Computed values

α-cristobalite SiO2(101) with 4.9 single silanols per nm², reaction O-Sb(OEt)2* + H → O-Sb(OEt)(OCHMe)* + H2 (hydrogen abstraction by a radical; following O-H* + Sb(OEt)3 → O-Sb(OEt)2* + EtOH; the grafted Sb is bonded to one O of the surface), 1.63 nm² cell / HSE06-D3(BJ)//r²SCAN+rVV10 (remark: not checked against measurements) / activation barrier (from the adsorbed state): 0.07 eV / transition-state energy (relative to the separated reactants): 0.11 eV / reverse barrier (from the adsorbed products): 0.49 eV / overall barrier (largest rise from any state to a later one, desorption included): 0.11 eV
(2×1) Ge(100) with one fluorine atom chemisorbed on each atom of the surface dimers, etch step (*Ge)2(*GeF)GeF + H2O(g) + H2O(g) → (*Ge)2(*GeF)Ge(OH) + HF(g) + H2O(g) (H2O replacing F, with a second H2O as the proton's relay), supercell cross-section 1.28 nm² / HSE06-D3(BJ)//r²SCAN+rVV10 (remark: r2SCAN+rVV10 missed its lab check on barriers) / activation barrier (from the adsorbed state): 0.36 eV / transition-state energy (relative to the separated reactants): -0.97 eV / reverse barrier (from the adsorbed products): 0.19 eV / overall barrier (largest rise from any state to a later one, desorption included): 1.46 eV